r²SCAN gives an O atom (bonded to 1 In and 2 Ga; to 2 In and 1 Ga without the defect; 2.84 Å from the defect) at interstitial H (charge -1; as H on metal; nearest metals In at 1.8 Å, Ga at 2.1 Å, Ga at 2.6 Å, Ga at 2.8 Å and Ga at 2.8 Å) in InGaZnO4 quenched into the amorphous state at 3 K ps⁻¹ (remark: such values missed their lab check; a learned potential made the glass; usually not the lowest form at this charge; includes a lasting rearrangement of the glass) a C_Q(¹⁷O) of 2.82 MHz and an EFG tensor asymmetry of 0.81.